DFT results

| compound | case | theory | remark | N<sub>s</sub>↑ − N<sub>s</sub>↓ in the atom's PAW sphere [electrons] | p-electron spin moment of the atom within its PAW sphere [electrons] | l = 2 spin population in the atom's PAW augmentation sphere [electrons] |
|---|---|---|---|---|---|---|
| amorphous InGaZnO4 of low density (4.75 g/cm³) | Zn atom (neighbours O at 1.89, 1.90 and 2.04 Å; nearest metal In at 2.83 Å; 1.87 Å from the defect) at an O vacancy (charge +1; the missing O was bonded to 1 In, 1 Ga and 1 Zn; nearest metals Zn at 1.9 Å, In at 2.1 Å, Ga at 2.1 Å, Ga at 3.1 Å and Zn at 3.7 Å) | HSE06 on r2SCAN geometries | a learned potential made the glass; this form is never the stable one in HSE06 | 0.017 | 0.022 | 0.012 |